| crystal | space group | system | functional | remark | result | observed |
|---|---|---|---|---|---|---|
| NiO | - | 2D slab, εyy = +2.4%, other strain components zero, y in-plane and ⊥ shortest lattice vector | PET-OMat-S (machine-learned potential) | - | energy relative to the unstrained cell 4.395 meV/atom; uniaxial stress, positive in tension 1.645 N/m | - |
| Ruddlesden–Popper Ti3Sr4O10 | - | uniaxially strained by +1.6% along [100], zero transverse strain | rigid-ion Morse (force field) | - | energy relative to the unstrained cell 2.158 meV/atom; uniaxial stress, positive in tension 3.274 GPa | - |
| TaGe2 | Fddd, No. 70 | - | TPSS | - | density of states within about 0.2 eV of the Fermi level 0.395 states/eV per atom | - |
| FeKSe2 | C2/c, No. 15 | -1.5% (001) biaxial strain | DFT (PBE) | not the ground state | density of states within about 0.2 eV of the Fermi level 0.435 states/eV per atom; spin polarisation near the Fermi level 46.07 %; largest spin moment on one atom 2.448 μB; energy relative to the unstrained cell 1.496 meV/atom; mean in-plane stress, positive in tension -0.529 GPa | unstrained FeKSe2 (C2/c): ordered moment = 3 μB (for Fe, moment perpendicular to chain) |
| 1T-SnSe2 | P-3m1 | -2.25% uniaxial strain along [0001] | r2SCAN+rVV10 | - | computed smallest direct gap 1.288 eV | unstrained SnSe2 (CdI2 type (C6), P-3m1): smallest direct gap = 1.62 eV (direct transition, optical absorption) |
| Y4AlN5 | R-3m | - | SevenNet-l3i5 (machine-learned potential) | - | bulk modulus 167 GPa | - |
| orthorhombic TiCaO3 | - | under biaxial strain of +2% in the (001) plane, other dimensions fixed | r2SCAN meta-GGA | doubtful | hole mass (harmonic mean over directions) 3.054 m_e | - |
| GaInTe2 | - | 2D slab | DFT (PBE) | - | mean distance to the nearest neighbour 2.682 Å; height between the outermost atoms 5.352 Å; lattice constant a 4.253 Å; lattice constant b 7.386 Å; mean distance from the Te site to its 3 nearest neighbours 2.798 Å | - |
| La2MgO4 | I4/mmm, No. 139 | under biaxial strain of +1.6% in the (001) plane, other dimensions fixed | LAK | - | energy relative to the unstrained cell 5.773 meV/atom; mean in-plane stress, positive in tension 4.664 GPa | - |
| SnHfS2Se2 | P3m1, No. 156 | - | PBE0 | - | computed smallest direct gap 2.708 eV | - |
| Al3P2As | Pmm2 | +2.4% shear strain between [001] and [100] | DFT (PBE) | - | mean distance to the nearest neighbour 2.395 Å; shortest distance from P to its first shell of neighbours 2.380 Å; longest distance from P to its first shell of neighbours 2.413 Å | - |
| β-Si3N4 | - | - | DFT (PBE) | - | computed smallest direct gap 4.522 eV | Si3N4 (c (cubic), Fd-3m): band gap = 4.8 eV |
| Zn2SeTe | R3m, No. 160 | - | HSE06@PBE | - | computed smallest direct gap 1.421 eV | ZnSe0.5Te0.5 (alloy, F-43m): band gap = 2.3 eV |
| MoSTe | P3m1, No. 156 | under biaxial strain of +1% in the (0001) plane, other dimensions fixed | DFT-LDA | - | density of states within about 0.4 eV of the Fermi level 0.113 states/eV per atom | - |
| Sn4S5Se3 | Pm, No. 6 | ordering with Pm symmetry, 46% of pairs unlike | r2SCAN+D3(BJ) | - | volume 24.3 Å³/atom | - |
| NiCoIrSi6 | I4mm, No. 107 | - | PW91 | - | density of states within about 0.2 eV of the Fermi level 0.281 states/eV per atom | - |